Calculated properties

Task: estimate the HSE06 ΔSCF on r2SCAN+rVV10 geometries result for a surface Hf atom (bonded to 6 O, and to O of the adsorbate; 1.3 Å below the adsorbate-free surface's top heavy atom) beside intact adsorbed iPrOH on clean (1̄11)-oriented monoclinic HfO₂ surface (adsorption density 0.76 nm⁻²) (remark: its lab check passed, but had no case like this; its calibration, in a metal, may not carry over; less sure for a transition metal in a compound).
Answer: EB(Hf 4f7/2) (adsorbate-free surface E_vac = 0, calibrated to one experimental line) 21.61 eV